Calculated properties

Task: estimate the mBJ result for BaSr2Hf3O9 [P-3m1] (on the lattice of BaSr2Ti3O9).
Answer: orientationally averaged effective hole mass (harmonic average) 1.313 m_0

Q: What does revPBE give for ScInN2 [R-3m] (+4.5% uniaxial strain along [1-100])?
A: The orientationally averaged effective hole mass (harmonic average) is 0.430 m_0.

Q: What does GLLB-SC give for GaPSe4 [I-4] (-3.6% biaxial strain in the (001) plane)?
A: The orientationally averaged effective hole mass (harmonic average) is 0.714 m_0.

Task: estimate the GFN1-xTB (tight binding) result for GeSi5 [Imm2].
Answer: orientationally averaged effective hole mass (harmonic average) 0.273 m_0

Task: estimate the DFT (r2SCAN) result for Sc2GaAlO6 [P-6m2].
Answer: orientationally averaged effective hole mass (harmonic average) 1.201 m_0

Task: estimate the DFT (PBEsol) result for Ag₃Cl₂Br [I4/mmm].
Answer: orientationally averaged effective hole mass (harmonic average) 0.504 m_0, arithmetic mean of the Voigt and Reuss shear moduli 8.86 GPa, E_VRH 25.22 GPa, single-crystal elastic constant C11 65.03 GPa and single-crystal elastic constant C12 54.17 GPa

Q: What does vdW-DF2 give for cubic perovskite PbRbCl₃ (at 0.5 GPa)?
A: The orientationally averaged effective hole mass (harmonic average) is 0.198 m_0.

Task: estimate the GFN1-xTB (tight binding) result for ordered CuCl₀.₂₅I₀.₇₅ [Cm].
Answer: orientationally averaged effective hole mass (harmonic average) 1.166 m_0, arithmetic mean of the Voigt and Reuss shear moduli 16.19 GPa, E_VRH 44.09 GPa, Poisson's ratio (Voigt–Reuss–Hill average) 0.362 and longitudinal sound velocity v_l (polycrystalline) 3.839 km/s

Q: What does DFT (PBEsol) give for Sr2ZrTiO6 [P4/mmm] (at 12 GPa) (remark: doubtful)?
A: The orientationally averaged effective hole mass (harmonic average) is 1.197 m_0.

Task: estimate the DFT (PBE) result for Hf2SnGeO8 [Immm] (-2.4% biaxial strain in the (001) plane, other dimensions held).
Answer: orientationally averaged effective hole mass (harmonic average) 1.715 m_0, E(ε) − E(0) 26.89 meV/atom and half-trace of the in-plane stress tensor (compression negative) -15.75 GPa

Task: estimate the rSCAN result for BeHg₂SeTe₂ [I4̄m2] (remark: doubtful: the gap is so narrow that the bands may be inverted).
Answer: orientationally averaged effective hole mass (harmonic average) 0.089 m_0

Q: What does rev-vdW-DF2 give for SnGe3Se4 [Pm] (+1.12% shear strain between [010] and [001])?
A: The orientationally averaged effective hole mass (harmonic average) is 0.411 m_0, the E(ε) − E(0) is 0.088 meV/atom and the shear stress is 0.107 GPa.